First-principles data

Q³ α-cristobalite SiO₂(101) surface (4.9 SiOH nm⁻²), band of the Si-O stretch of OH bonded to Si (mixed with the motion of the slab's own bonds; bend of OH bonded to Si; the higher in wavenumber of 2 such; 5 modes per cell) at the reacting site after the step O-H* + HfCp2Cl2 → O-Hf(C5H5)2Cl* + HCl, A_cell = 1.6 nm²; rev-vdW-DF2 (remark: not checked against measurements; the product may have lower forms); IR band intensity per simulation cell (electric field along the surface normal): 110 km/mol